DFT results

Task: estimate the r2SCAN+SOC result for Sc2Sn [P63/mmc] (on the lattice of Ti2Sn).
Answer: density of states N(E) averaged over approximately EF ± 0.2 eV 1.189 states/eV per atom

Task: estimate the GGA-PBEsol result for Mg4ZnAl [I422].
Answer: formation energy from the elements -0.02 eV/atom

Q: What does rVV10 give for Pd₃TeS₃Se₂ [Cm, #8] (with the lattice vectors of Pt₃TeS₃Se₂) (remark: without LO-TO splitting)?
A: The top zone-centre optical mode is 254 cm-1.

Task: estimate the CHGNet 0.3.0 (machine-learned potential) result for HgLaMg₂P₃ [P6₃/mmc, #194] (+1.2% [11-20] uniaxial strain).
Answer: lowest zone-center optical phonon frequency (negative if imaginary) 18.25 cm-1

Q: What does HSEsol give for Cu₃Nb₂ [Immm, #71] (with the lattice vectors of Nb₂Pd₃)?
A: The density of states N(E) averaged over approximately EF ± 0.2 eV is 0.616 states/eV per atom.

Task: estimate the PET-OMAD-S (machine-learned potential) result for Ge₃Sn₆C [R3m, #160] (at 1.5 GPa) (remark: without LO-TO splitting).
Answer: top zone-centre optical mode 524 cm-1

Q: What does GGA-PBEsol give for IrB4 [R-3m]?
A: The formation energy from the elements is 0.05 eV/atom.

Q: What does DFT-LDA give for In5GaAs2Sb4 [Cm] (remark: doubtful: it includes the strain energy of another functional's geometry)?
A: The formation energy from the elements is -0.10 eV/atom.

Q: What does r2SCAN meta-GGA give for Nb₂Zr₃TiN₆ [P-6m2, #187]?
A: The V/N is 11.1 A^3/atom.

Q: What does SCAN+rVV10 give for CuO [P42/mmc]?
A: The formation energy from the elements is -0.79 eV/atom.
In experiments on CuO (monoclinic, C2/c), the formation enthalpy is -155.2 kJ/mol (298 K).

Task: estimate the HSE06 hybrid DFT result for Pb2SiS4 [Ama2].
Answer: theoretical minimum direct band gap 2.626 eV

Q: What does vdW-DF-C09 give for Ba2ZnO2ClBr [I4mm]?
A: The V/N is 20.7 A^3/atom.